With HSE06, we obtain for N on C's site next to a vacancy of Si in 4H-SiC (P63mc) (4H polytype, charge -2, spin 1/2, on the hexagonal site of C and the quasi-cubic site of Si, about C1 symmetry, nucleus: C with 4 Si at 1.88 to 1.90 Å, 2.92 Å from the atom with the most spin) a principal ¹³C hyperfine value (smallest in size) of 14.6 MHz, a principal ¹³C hyperfine value (middle in size) of 14.7 MHz, a principal ¹³C hyperfine value (largest in size) of 26.7 MHz and a core-polarization part of the isotropic ¹³C hyperfine coupling of -3.84 MHz.